{"compound": "Si at the (10-12)[1-210] symmetric tilt grain boundary in hcp Ru", "system": "one solute atom per 0.69 nm²", "method": "r2SCAN meta-GGA", "remark": "not checked against measurements", "ΔE_seg,FS from substitutional bulk Ru, minimum-energy site on either fracture surface, negative if bound [eV]": -1.66}